First-principles data

Crystal  System  Functional  Remark  Result
bilayer of α-In2Se3-type Ga2S3 (fourfold side down) on α-In2Se3-type Ga2S3 (fourfold side up) in AcBbA AcCbA stacking  sites labeled bottom to top, uppercase for anions and lowercase for cations  HSE06-D3(BJ) on r2SCAN+rVV10 geometries  not checked against measurements; sensitive to the layer spacing, which this method didn't relax  energy relative to AcBbA BaAcB stacking 94.83 meV per unit cell
bilayer of α-In2Se3-type Ga2Se3 (fourfold side down) on α-In2Se3-type Ga2Se3 (fourfold side up) midway between AcBbA BaAcB and AcBbA CbBaC stacking  sites labeled bottom to top, uppercase for anions and lowercase for cations  LDA  not checked against measurements  energy relative to AcBbA BaAcB stacking 13.54 meV per unit cell; interlayer spacing between the facing atomic planes 3.237 Å